[DFT (r2SCAN)] tetragonal MgTi in P4/nmm, No. 129, Mg-site Zn (Zn_Mg), 1 out of 18: substitution energy = -0.29 eV
[hybrid DFT (HSE06)] Fe3Ir8, (100)-oriented film, ~8 Å slab cut parallel to {510} of the cubic parent structure, with Co occupying the outermost Ir sites: computed band gap = 0.00 eV
[hybrid DFT (HSE06)] monoclinic PtSTe in P21/m, No. 11: density of states within about 0.2 eV of the Fermi energy = 0.197 states/eV per atom
[optPBE-vdW] tetragonal RhPtGa4 in P4/mmm, No. 123 (remark: doubtful): density of states within about 0.4 eV of the Fermi energy = 0.459 states/eV per atom
[HLE17] cubic Ni2SiO4 in Fd-3m, No. 227, Ni-site Hf (Hf_Ni), 1 out of 8: net μ_spin per cell = 12 Bohr magnetons, max. atomic spin moment m_s = 1.570 Bohr magnetons
[PET-OMat-S (machine-learned potential)] Cr2CuC in Pmmn: bulk modulus = 144 GPa
[DFT (r2SCAN)] CsCl-type CoFe, Co-site Ge (Ge_Co), 1 out of 16: density of states within about 0.4 eV of the Fermi energy = 0.504 states/eV per atom, degree of spin polarisation around E_F = -48.10 %, net μ_spin per cell = 75.13 Bohr magnetons, max. atomic spin moment m_s = 3.089 Bohr magnetons
[DFT (r2SCAN)] tetragonal Pt5CuP in P4/mmm, No. 123, neutral vacant Pt site (Va_Pt) (12-fold site), 28 atoms/cell: density of states within about 0.4 eV of the Fermi energy = 0.631 states/eV per atom
[MACE-MPA-0 (machine-learned potential)] rhombohedral KGdS2(11-20) in R-3m, No. 166, 6.1 Å thick film: γ_surf = 0.75 J/m²
[optB88-vdW] Pt2CuAl in P4/mmm, Ni substituting for Cu, 1 in 8: density of states within about 0.4 eV of the Fermi energy = 0.304 states/eV per atom
[r2SCAN+rVV10] triclinic Ag3PO4 in P-1, No. 2, P-site Si (Si_P), 1 out of 4: computed largest energy gap near the Fermi level = 0.734 eV, computed HOMO-LUMO gap = 0.000 eV
[DFT (r2SCAN)] ZnBr2, neutral Zn-on-Br antisite in a sheet, 36-atom cell (remark: doubtful): ionization energy = 5.30 eV
[HLE16] monoclinic CuGaOS(001) in P21/c, No. 14, 14.7 Å thick film: computed E_g^dir = 1.682 eV
[SOGGA] tetragonal WSiO4 in I41md, No. 109: formation energy = -2.16 eV/atom
[DFT (LDA)] AuNbS3 in P21/m, sheet, 1 layer: electron affinity χ = 5.60 eV
[r2SCAN+SOC] trigonal ZrTiNb2N4 in P3m1, No. 156, neutral vacant Ti site (Va_Ti), relative to the pure elements, supercell of 32 atoms (remark: doubtful: it includes the strain energy of another functional's geometry): defect formation enthalpy ΔH_f = 3.91 eV
[DFT (r2SCAN)] δ′-Ti2N(101), 7.4 Å thick film: mean nearest-neighbour distance = 1.993 angstrom, separation of the film's two opposite outermost atomic planes = 6.156 angstrom, shortest interatomic contact = 1.898 angstrom
[LAK] LiNbO2 in P63/mmc, Si substituting for O, 1 in 16: computed largest energy gap near the Fermi level = 1.380 eV, computed HOMO-LUMO gap = 0.212 eV
[TM] monoclinic HfTaSSe3 in Pm, No. 6, isolated sheet, layer number N = 1: density of states within about 0.2 eV of the Fermi energy = 0.360 states/eV per atom
[DFT-PBEsol] tetragonal Hf5TiZr2O2 in I4/mmm, No. 139: density of states within about 0.4 eV of the Fermi energy = 0.815 states/eV per atom, ΔH_mix relative to Hf3ZrO (Pm-3m) and Ti3ZrO (Pm-3m) = 9.965 meV per atom
[hybrid DFT (HSE06)] Nb2Ta2VAl in C2/m (remark: doubtful: it includes the strain energy of another functional's geometry): ΔH_mix relative to Nb2V3Al (R-3m) and Nb2Ta3Al (R-3m) = -7.653 meV per atom
[DFT (r2SCAN)] trigonal BaIrGaO6 in P312, No. 149, neutral H interstitial (H_i), 27 atoms/cell: density of states within about 0.4 eV of the Fermi energy = 0.497 states/eV per atom
[HISS] PbS2 in Pnnm, (010) surface, 10.5 Å film: computed band gap = 1.70 eV
[DFT (r2SCAN)] Sc2Zn2Al in P4/mbm, (100) surface, 13.4 Å film: mean nearest-neighbour distance = 2.634 angstrom, separation of the film's two opposite outermost atomic planes = 12.05 angstrom, shortest interatomic contact = 2.467 angstrom